Formula, Space group, System, Method, Remark, Result
unpassivated CuO(111) surface, -, "reaction CuCl2* + TMEDA(g) → CuCl2(TMEDA)* (TMEDA = tetramethylethylenediamine) at a top Cu atom (originally bonded to 3 O), cell area 1.39 nm²", RPBE//r²SCAN+rVV10, not checked against measurements; a state may be metastable; another spin state is close in energy; its electronic state is in doubt; r2SCAN+rVV10 distorts this crystal's cell, energy change on ligand uptake -0.22 eV
[Au(HSO₄)(H₂O)₃]2+ cation in aqueous media, -, "square planar, singlet, ligand bound by 1 sulfuryl O, protonated at sulfuryl O; ligand, in any protonation state: sulfate", B3LYP-D4/C-PCM with no outer waters, -, highest harmonic frequency 3682 cm^-1
non-crystalline SiO₂ bearing 4.1 surface OH groups per nm², -, "reaction O-H* + SiMe(NMe2)3 → O-SiMe(NMe2)2* + HNMe2 (first ligand exchange), simulation cell of area 1.45 nm²", r²SCAN+rVV10, one patch of a glass that a learned potential made, zero-point energy correction to the activation barrier from the adsorbed state 0.04 eV; ΔZPE (separated reactants → transition state) 0.10 eV; ΔZPE_ads (pre-reaction state) 0.07 eV; zero-point energy correction to the reaction energy (separated reactants to separated products) 0.02 eV
reaction Ti(C6H6)2* → Ti(cyclo[CCHCHCHCHCH])(C6H6)* + H* on Si-terminated C54-TiSi2(111) precovered with 8.8 Si per nm², -, A = 1.82 nm², RPBE//rev-vdW-DF2, the search may have missed a lower arrangement of the layer, "E_TS − E_IS, with the adsorbed reactant as initial state 1.29 eV; E_a,app (from the gas-phase reactant) 0.76 eV; transition-state energy relative to that on the clean surface, both referenced to the gas phase -0.23 eV"
the gas-phase dissociation W(C2Me2)(CO)5 → W(CO)5 + MeC≡CMe, -, C2Me2: 2-butyne, r²SCAN-D4//ωB97X-D3(BJ), not checked against measurements, bond dissociation energy at 0 K 1.36 eV
single Cr adatom at a triangular-microfacet step edge (B step) on the (111) face of Rh, -, -, RPBE, the same calculation in r2SCAN+rVV10 missed its lab check on barriers; the search for paths was incomplete; a saddle lies slightly off the traced path, "hopping activation energy on the upper side of the step, on the terrace 0.122 eV; activation energy for adatom hopping along the foot of the step 0.262 eV; E_a for step descent by hopping (initial state at the upper step edge) 0.484 eV; ΔE_ES for the hopping mechanism, E_TS(descent) − E_TS(terrace) 0.426 eV; step-descent barrier by exchange, from the upper step edge 0.301 eV; excess energy of the exchange-descent transition state over the terrace-diffusion transition state 0.242 eV"
am-In₂O₃, -, "In atom (bonded to 6 O; 3.59 Å from the defect) at an O vacancy holding one H (charge +1; as H on metal; the missing O was bonded to 4 In; nearest metals In at 1.9 Å, In at 2.2 Å, In at 2.2 Å, In at 2.7 Å and In at 3.4 Å)", LAK on r²SCAN geometries, "such values missed their lab check, which had only other elements; a learned potential made the glass; the sign means little, as η is near 1", QCC C_Q for In-115 127 MHz
alpha-Al2O3, R-3c, "Mg on Al's site next to Zr on Al's site, in its lowest form at each charge", HSE06 hybrid DFT, not checked against measurements, "lowest principal value of the force dipole tensor at defect charge q = 0 (positive when it dilates the crystal) 20.2 eV; P_2 (q = 0), elastic dipole tensor eigenvalue with P_1 ≤ P_2 ≤ P_3 (positive for expansion) 23.6 eV; largest principal value of the elastic dipole tensor in charge state 0 (positive for lattice expansion) 25.7 eV"
amorphous oxide of Ga and Zn in the atomic ratio 1:2, -, "Zn atom (bonded to 4 O at 1.95 to 2.18 Å), defect-free, melt-quenched sample 4", HSE06 on r²SCAN geometries, such values missed their lab check; a learned potential made the glass, ⁶⁷Zn NMR quadrupolar coupling parameter C_Q 20.3 MHz
"thermal-mode ALD W on W(110) (precursor: WCl₆, co-reactant: H₂)", -, "doses: 10 Pa for 2 s then 100 Pa for 10 s, with 5 s purges", a mean-field microkinetic model on rev-vdW-DF2 (worse than guessing on published processes), "this model missed its lab check; depends on steps whose barriers are unknown; no growth of W; that may be false, as this functional puts deposition too far uphill", net growth per cycle of tungsten at a deposition temperature of 200 °C 0.00 atoms/nm²; net growth per cycle of tungsten at a deposition temperature of 300 °C 0.00 atoms/nm²
reaction H2* → 2 H* on Al-terminated γ-TiAl(110) precovered with 10.2 CH3 per nm², -, A = 1.37 nm², harmonic transition-state theory on rev-vdW-DF2, this method missed its lab check on clean surfaces' barriers; the layer has a lower arrangement that the search missed; the surface itself rearranges; counts from the reactant's rearranged layer; may include a further rebuilding of the surface, "log10 of the reactive sticking coefficient at 300 °C, neglecting site blocking by the layer -12.3"
HfN, Fm3̄m, "unsupported 0.39-nm-thick nanosheet with (111) faces, made, conduction along [101̄] at 300 K, 3 layers of atoms, each face ending in hafnium", PBEsol on rescaled r²SCAN geometries, not checked against measurements, width-normalized ballistic conductance at ΔE_F = -0.2 eV 8.50 G₀/nm; width-normalized ballistic conductance at ΔE_F = -0.1 eV 7.64 G₀/nm; width-normalized ballistic conductance at ΔE_F = +0.1 eV 6.51 G₀/nm; width-normalized ballistic conductance at ΔE_F = +0.2 eV 5.36 G₀/nm
4H-SiC, -, "complex of an aluminum-for-silicon substitution and a phosphorus-for-silicon substitution, ground-state structure at each charge state q", HSE06 hybrid DFT, not checked against measurements, "formation energy change ΔE_form of the defect in charge state 0 for a -1.5% hydrostatic change in cell volume 18 meV; formation energy change ΔE_form of the defect in charge state 0 for a +1.5% hydrostatic change in cell volume -18 meV; E_form(ε_biax = -2%) − E_form(ε_biax = 0), (001) plane, q = 0 55 meV; E_form(ε_biax = +2%) − E_form(ε_biax = 0), (001) plane, q = 0 -66 meV; change in defect formation energy at -1% strain under uniaxial stress along [100] for charge state 0, most favorable orientation 7 meV; change in defect formation energy at +1% strain under uniaxial stress along [100] for charge state 0, most favorable orientation -20 meV"
reaction Ir(MeCp)(chd)(g) + 9/4 N2H4(g) → Ir(s) + C6H6(g) + 9/2 HCN(g) + 15/4 H2(g) + 3/2 CH4(g), -, "chd: 1,3-cyclohexadiene", r²SCAN+rVV10//rev-vdW-DF2, "this method missed its lab check, putting depositions too far uphill", "ΔE_rxn (electronic) 3.60 eV; free energy of reaction, ΔG_r, at 200 °C and a partial pressure of 1 bar for each gas -2.85 eV; free energy of reaction, ΔG_r, at 300 °C and a partial pressure of 1 bar for each gas -3.93 eV; free energy of reaction, ΔG_r, at 400 °C and a partial pressure of 1 bar for each gas -5.02 eV"
Si, -, "complex of zinc on a lattice site and interstitial oxygen, net spin moment: 1 μB for charge -1, 0 μB for charge -2", DD-r²SCAN, the pair isn't bound at some charges; such values missed their lab check, Franck–Condon relaxation energy in charge state -1 after a vertical transition from charge state -2 0.31 eV; Franck–Condon relaxation energy in charge state -2 after a vertical transition from charge state -1 0.30 eV
As substituting for Si at the coincidence interface of tetragonal MoSi₂(110) with bilayer graphene, -, "one solute in every 0.71 nm², 4:13 surface cells coincident, 13.9° twist, graphene lattice strained by 2.1% and 1.8%", RPBE+D4, "not checked against measurements; an idealized interface, with no sites tried inside the graphene", "E_seg,min (from a substitutional site in bulk MoSi₂, negative if bound) -0.80 eV"
a 5-atom Ta cluster on bare RuAl(110), -, "lowest form found, unreacted with the surface", RPBE, the same calculation in r2SCAN+rVV10 missed its lab check, "per-atom dissociation energy of the supported cluster into isolated adatoms 0.00 eV; energy required to detach a single atom from the cluster onto the bare surface as an isolated adatom 0.18 eV; energy per metal atom referenced to the bulk phase of the metal 0.76 eV; energy released per atom on forming the adsorbed cluster from free gas-phase atoms (positive if exothermic) 6.72 eV; E_3 + E_2 − E_N (adsorbed clusters, N the total number of atoms) 0.90 eV"
reaction 11/3 Ni2Al3(s) + Ni(tmeda)Cl2(g) → 2/3 AlCl3(s) + 25/3 NiAl(s) + 2 AlN(s) + 2 C(s) + 4 CH4(g), -, tmeda: tetramethylethylenediamine, RPBE//rev-vdW-DF2, "this method missed its lab check, putting depositions too far uphill", "ΔE_rxn (electronic) -9.16 eV; free energy of reaction, ΔG_r, at 200 °C and a partial pressure of 1 bar for each gas -11.55 eV; free energy of reaction, ΔG_r, at 300 °C and a partial pressure of 1 bar for each gas -11.96 eV; free energy of reaction, ΔG_r, at 400 °C and a partial pressure of 1 bar for each gas -12.36 eV"
beta-Si3N4, P63/m, "Tc on Si's site, charge +2, spin 1/2, about Cs symmetry, nucleus: Si with 4 N at 1.71 to 1.78 Å, 3.05 Å from the atom with the most spin", r²SCAN on HSE06 geometries, the isotropic part lacks core polarization, Si-29 contact hyperfine constant -31.1 MHz; anisotropic ²⁹Si hyperfine constant b (A∥ = a + 2b) -2.66 MHz
ZnGaInO₄, P2/m, "complex of the indium vacancy and interstitial hydrogen, ordered-cation cell, In site, coordination number 6 (O), d_avg = 2.19 Å, M = 1 μB (q = +1), M = 0 μB (q = 0)", r2SCAN meta-GGA, one charge is never the lowest (negative U); the spin is unsure; from an extrapolated curve; such values missed their lab check, "Franck–Condon relaxation energy in charge state +1 after a vertical transition from charge state 0 1.14 eV; Huang–Rhys factor in charge state +1, starting from the geometry of charge state 0 38"
InP, -, "complex of a beryllium-for-indium substitution and an oxygen-for-phosphorus substitution, ground-state structure at each charge state q", DD-r²SCAN, -, "relaxation volume in charge state +2 with the Fermi level at the valence band maximum 15.3 Å^3; trace of the relaxation volume tensor for q = +2, E_F at the CBM 43.4 Å^3; minimum dE_f/dε over defect orientations for biaxial tensile strain in the (001) plane, q = +2, E_F at the VBM -90 meV/%; upper bound over defect orientations of the formation energy change per unit tensile biaxial strain in the (001) plane, charge +2, Fermi level at VBM -7 meV/%; strain derivative of the defect formation energy for uniaxial stress along [110] (tensile strain positive), charge state +2, E_F at the VBM, minimum over defect orientations -58 meV/%; max. dE_f/dε over orientations (uniaxial stress ∥ [110], tensile ε > 0, q = +2, E_F = E_VBM) 11 meV/%"
amorphous In-Ga oxide (In:Ga = 3:1), -, "O atom (bonded to 3 In; 2.81 Å from the defect) at interstitial H (charge +1; as a hydroxyl; nearest metals Ga at 2.4 Å, In at 2.6 Å, In at 2.7 Å, In at 2.9 Å and In at 3.1 Å)", r2SCAN meta-GGA, "not checked against measurements; a learned potential made the glass; without the cell's charged background, about 0.2 eV higher per unit of positive charge; with the core hole its sign may differ", "O 1s binding energy shift without final-state effects, relative to the O average in the defect-free film -0.48 eV; initial-state O 1s core-level binding energy shift relative to the same atom in the defect-free structure -0.02 eV"
amorphous HfO₂/amorphous InGaZn₄O₇ heterostructure, -, "O atom (bonded to 1 Si at 1.70 Å, 1 Ga at 1.99 Å and 1 In at 2.14 Å; bonded to the added Si; 3.3 Å into the amorphous InGaZn4O7 from the interface) at Si on Zn's site with added H (charge +3; 3.7 Å into the amorphous InGaZn4O7 from the interface) in a stack", HSE06 hybrid DFT, one small model of the interface; includes a wider rearrangement of the stack, IAO atomic charge of oxygen in the electronic ground state -0.86 e
amorphous oxide of In and Ga in the atomic ratio 1:2, -, "In atom (neighbours O at 2.12, 2.13, 2.17, 2.19 and 2.22 Å; H at 2.05 Å; nearest metal In at 2.97 Å; 2.05 Å from the defect) at an O vacancy holding one H (charge 0; as H on metal; the missing O was bonded to 2 In and 2 Ga; nearest metals Ga at 1.8 Å, In at 2.0 Å, In at 2.3 Å, Ga at 2.5 Å and Ga at 3.7 Å)", HSE06 on r²SCAN geometries, a learned potential made the glass; it may ionize in a larger cell; this form is never the stable one in HSE06, s contribution to the local spin moment in the PAW sphere 0.005 electrons; p-projected spin density integrated over the atomic PAW sphere 0.004 electrons; on-site d spin population (PAW sphere) 0.002 electrons
"Ge(110), with one H on each top Ge atom", -, "etch step (*Ge)(*GeH)2Ge(OCH3) + HF(g) → (*Ge)(*GeH)GeF(OCH3) + *GeH2 (HF breaking the Ge-Ge chain bond), 1.36 nm² cell", RPBE//r²SCAN+rVV10, r2SCAN+rVV10 missed its lab check on barriers, reaction barrier measured from the adsorbed initial state 2.18 eV; transition state energy E_TS referenced to the free reactants 2.00 eV; reverse barrier 0.81 eV
bond scission in SiCl₃N(CH₃)₂* to give N(CH₃)₂* and SiCl₃* on ZrSi₂(021) with Si termination (axis convention c < a < b), -, -, rev-vdW-DF2, not checked against measurements, ΔE_rxn (species adsorbed separately) -1.30 eV
Al₃Ti, I4/mmm, "migration of the bromine interstitial, in its equilibrium configuration Br kicks out a host Al atom and occupies its site", r²SCAN+rVV10 on rescaled r²SCAN geometries, not checked against measurements, diffusion barrier in the (001) plane without zero-point correction 1.14 eV; activation energy for migration in the (001) plane including r2SCAN zero-point energy 1.15 eV
polar orthorhombic (Pca21) Hf0.5Zr0.5O2 with uncompensated vacancies on 3.12% of the O sites, -, "(111) film at +2% biaxial strain, one quasi-random Hf16Zr16O62 cell, uniform polarization reversal with the polar and spacer layers swapping roles", DFT-LDA, not checked against measurements, energy difference between the reversed and initial states at fixed dopant positions 10.8 meV per formula unit; switched charge density along c divided by two (P_s) 53.1 μC cm⁻²
reaction AlCpI* → Al(Cp)* + I* on Al-terminated D023-ZrAl3(110), -, -, optB88-vdW//rev-vdW-DF2, the same calculation in rev-vdW-DF2 missed its lab check, "E_TS − E_IS, with the adsorbed reactant as initial state 0.01 eV"
C adatom on Pd(100), -, -, r²SCAN+rVV10, not checked against measurements; the slab's magnetism may be an artefact, ΔE_ads from the free atom (negative = exothermic) -7.935 eV
gas-phase reaction RuCl₂(CO)₃ + N₂H₄ → Ru(NH₂NH)Cl(CO)₃ + HCl, -, -, ωB97X-D3(BJ), -, S(products) − S(reactants) at 298 K and 1 bar -37.3 J/(mol K); ΔZPE of reaction -6.5 kJ/mol
am-Ga₂O₃, -, "O atom (bonded to 3 Ga; 3.43 Å from the defect) at an O vacancy (charge +2; the missing O was bonded to 3 Ga; nearest metals Ga at 1.8 Å, Ga at 2.5 Å, Ga at 2.5 Å, Ga at 2.5 Å and Ga at 3.1 Å)", HSE06 on r²SCAN geometries, such values missed their lab check; a learned potential made the glass; includes a lasting rearrangement of the glass, ¹⁷O QCC (C_Q) 6.45 MHz